Computed values

RuCo2Ni2 in R-3m (-0.8% biaxial strain in the (0001) plane) was studied in PBEsol, where its density of states within about 0.2 eV of the Fermi energy equals 1.202 states/eV per atom, its spin polarization near E_F equals -35.96 %, its maximum spin magnetic moment on a single atom equals 1.679 μB, its elastic strain energy equals 2.391 meV/atom and its average in-plane stress (σ_xx + σ_yy)/2 (tensile > 0) equals -4.539 GPa.